DFT results

When Sc substituting for Ta in Ba2LaTaO6 in C2/m (1 in 4) is calculated with PET-OMat-S (machine-learned potential), the substitution energy is 3.94 eV. When a titanium dopant on a vanadium site in CaV₂O₄ in Cmcm, no. 63 (site fraction 1/12) is calculated with r2SCAN+rVV10, the substitution energy is -1.73 eV.